cubic Laves phase CaPt2 by PBEsol + spin-orbit coupling => λe-ph 0.47, Σλ_ν/λ for the three lowest phonon branches (ν = 1–3) 19 %, superconducting transition temperature 0.68 K, anisotropic Tc 0.78 K, McMillan Tc 0.76 K, Tc^AD 0.77 K
CdZn3O4 in P3m1, at 300 kelvin by r2SCAN => ω at 50% κph accumulation (100 nm grains) 92 cm-1, ω at 90% κph accumulation (100 nm grains) 189 cm-1
corundum-type In2O3 in R-3c, at 300 K by r2SCAN => lattice thermal conductivity 16 W/(m K), lattice thermal conductivity without isotope scattering 16 W/(m K), polycrystalline lattice thermal conductivity (100 nm grain size) 7.8 W/(m K), lattice thermal diffusivity αL 6.2 mm²/s, CV per unit volume 2.59 MJ/(m³ K), heat-capacity-weighted relative anharmonic linewidth (% of phonon frequency) 1.8 [experimental value: In2O3 (cubic, Ia-3): thermal conductivity 13.09 W/(m K) (single crystal, 298 K)]
sternbergite (AgFe2S3), at 300 kelvin by r2SCAN => κL along a 1.8 W/(m K), b-axis lattice thermal conductivity 1.4 W/(m K), κph ∥ c 0.63 W/(m K)
CaAg2V4O12 in P4/nbm by r2SCAN (remark: without LO-TO splitting) => highest-frequency Γ mode without LO–TO splitting 941 cm-1
BaBiO(BO3) in Pnma by r2SCAN => one-dimensional r.m.s. amplitude of vibration of barium atoms at 0 K 0.038 Å, one-dimensional r.m.s. amplitude of vibration of bismuth atoms at 0 K 0.033 Å, one-dimensional r.m.s. amplitude of vibration of boron atoms at 0 K 0.056 Å, one-dimensional r.m.s. amplitude of vibration of oxygen atoms at 0 K 0.063 Å
MnS2O6F2 in P-3 by HSE06 => ion-clamped dielectric constant 2.23, index of refraction (n) 1.49, birefringence δ 0.063, electronic zero-frequency reflectivity R(0) 0.039, electronic polarizability 10.5 Å³ per formula unit
Ba2Se3 in C2/m by r2SCAN+rVV10 => vibrational free energy at 50 K 17 meV atom⁻¹, vibrational free energy at 100 K 9 meV atom⁻¹, vibrational free energy at 200 K -22 meV atom⁻¹, vibrational free energy at 298 K -65 meV atom⁻¹, vibrational free energy at 600 K -241 meV atom⁻¹, vibrational free energy at 1000 K -535 meV atom⁻¹
Ca4Hf4O11 in Pm by HSE06 => ion-clamped dielectric constant 4.71, index of refraction (n) 2.17, birefringence δ 0.045, electronic zero-frequency reflectivity R(0) 0.136, electronic polarizability 33.6 Å³ per formula unit
BiFeSe in Pbca by r2SCAN => mean Bi on-site force constant 78 N/m, mean Fe on-site force constant 90 N/m, mean Se on-site force constant 95 N/m
Sr2NBr in R-3m, electrons by HSE06 + spin-orbit coupling => highest power factor normalised by the relaxation time at 300 K 13 ×10¹⁰ W/(m K² s), highest power factor normalised by the relaxation time at 600 K 36 ×10¹⁰ W/(m K² s), highest power factor normalised by the relaxation time at 900 K 64 ×10¹⁰ W/(m K² s)
Ti4NbC4 in I4/m by r2SCAN => energy of the highest-frequency phonon mode 87 meV